In the lab, unstrained ScS (NaCl type, Fm-3m) shows a density of 3.66 g/cm³ (298 K). Within r2SCAN meta-GGA, NaCl-type ScS (-2.25% uniaxial strain along [001]) is found to have a density of 3.687 g/cm³, a mean distance to the nearest neighbour of 2.546 Å, a shortest distance from Sc to its first shell of neighbours of 2.546 Å, a longest distance from Sc to its first shell of neighbours of 2.610 Å and a mean transverse strain of 0.225 %.
Within r2SCAN meta-GGA, Al2 Ga1 N5 Tl2 (space group No. 119) is found to have a density of 7.637 g/cm³, a mean distance to the nearest neighbour of 1.990 Å, a lattice constant a of 3.309 Å, a lattice constant c of 23.93 Å and a mean distance from the Tl site to its 4 nearest neighbours of 2.227 Å.
Lu3Zn2Ga (space group P4/mmm) was studied in r2SCAN meta-GGA, where its density equals 9.680 g/cm³, its mean distance to the nearest neighbour equals 2.993 Å, its lattice constant a equals 3.462 Å, its lattice constant c equals 10.38 Å and its mean distance from the Lu site to its 8 nearest neighbours equals 2.998 Å.
Measurements on In (tetragonal, I4/mmm) find a density of 7.29 g/cm³ (calculated from X-ray cell). hcp In (space group P63/mmc) was studied in DFT (PBEsol), where its density equals 7.399 g/cm³, its mean distance to the nearest neighbour equals 3.272 Å, its lattice constant a equals 3.360 Å, its lattice constant c equals 5.271 Å and its mean distance from the In site to its 12 nearest neighbours equals 3.316 Å.
Within r2SCAN meta-GGA, CdB2C2 (space group Pnnm) is found to have a density of 4.831 g/cm³, a mean distance to the nearest neighbour of 1.772 Å, a lattice constant a of 4.669 Å, a lattice constant b of 8.391 Å, a lattice constant c of 2.773 Å and a mean distance from Cd to its 12 nearest neighbours of 2.624 Å.
Ag1 Ba1 La1 O4 (space group No. 107) was studied in r2SCAN meta-GGA, where its density equals 6.843 g/cm³, its mean distance to the nearest neighbour equals 2.195 Å, its lattice constant a equals 4.102 Å, its lattice constant c equals 12.92 Å and its mean distance from the Ag site to its 6 nearest neighbours equals 2.131 Å.
Within r2SCAN meta-GGA, N1 Ni4 (space group No. 221) (-1.2% biaxial strain in the (001) plane) is found to have a density of 8.344 g/cm³, a mean distance to the nearest neighbour of 1.982 Å, a shortest distance from Ni to its first shell of neighbours of 1.823 Å, a longest distance from Ni to its first shell of neighbours of 2.606 Å and a strain normal to the (001) plane of 0.868 %.
Within r2SCAN meta-GGA, Pd1 Sc1 Si1 (space group No. 194) is found to have a density of 6.030 g/cm³, a mean distance to the nearest neighbour of 2.613 Å, a lattice constant a of 4.260 Å, a lattice constant c of 6.290 Å and a mean distance from the Sc site to its 12 nearest neighbours of 2.919 Å.
Within r2SCAN meta-GGA, CdGe2SiP4 (space group Fmm2) is found to have a density of 4.157 g/cm³, a mean distance to the nearest neighbour of 2.333 Å, a lattice constant a of 7.681 Å, a lattice constant b of 9.084 Å, a lattice constant c of 9.382 Å and a mean distance from the Cd site to its 4 nearest neighbours of 2.622 Å.
Mn1 Zn12 (space group No. 204) was studied in DFT (PBEsol), where its density equals 7.494 g/cm³, its mean distance to the nearest neighbour equals 2.585 Å, its lattice constant a equals 7.192 Å and its mean distance from the Zn site to its 11 nearest neighbours equals 2.686 Å.
ordered SrSe0.75S0.25 (space group No. 221) was studied in r2SCAN meta-GGA, where its density equals 4.269 g/cm³, its mean distance to the nearest neighbour equals 3.111 Å, its lattice constant a equals 6.223 Å, its mean distance from S to its 6 nearest neighbours equals 3.111 Å and its mean distance from Se to its 6 nearest neighbours equals 3.111 Å.
Within HSE06+D3, NbOI2 (space group C2/m) is found to have a density of 5.510 g/cm³, a mean distance to the nearest neighbour of 2.371 Å, a lattice constant a of 15.74 Å, a lattice constant b of 3.846 Å, a lattice constant c of 7.490 Å and a β of the conventional cell of 105.3 °.
Within r2SCAN meta-GGA, Hf1 S3 Ti2 (space group No. 190) is found to have a density of 6.526 g/cm³, a mean distance to the nearest neighbour of 2.515 Å, a lattice constant a of 5.753 Å, a lattice constant c of 6.577 Å, a mean distance from Ti to its 6 nearest neighbours of 2.520 Å and a mean distance from Hf to its 6 nearest neighbours of 2.537 Å.
ordered Ga0.6Al0.4P0.4Sb0.6 (space group No. 160) was studied in r2SCAN meta-GGA, where its density equals 4.527 g/cm³, its mean distance to the nearest neighbour equals 2.482 Å, its lattice constant a equals 4.147 Å, its lattice constant c equals 51.02 Å and its mean distance from the Sb site to its 4 nearest neighbours equals 2.605 Å.
Within r2SCAN meta-GGA, Ag1 Nb5 (space group No. 65) is found to have a density of 8.878 g/cm³, a mean distance to the nearest neighbour of 2.797 Å, a lattice constant a of 4.687 Å, a lattice constant b of 13.54 Å, a lattice constant c of 3.374 Å and a mean distance from the Ag site to its 14 nearest neighbours of 3.052 Å.
Within r2SCAN meta-GGA, Ag4 In1 Sr1 (space group No. 216) is found to have a density of 8.184 g/cm³, a mean distance to the nearest neighbour of 2.987 Å, a lattice constant a of 8.013 Å and a mean distance from the Ag site to its 6 nearest neighbours of 2.833 Å.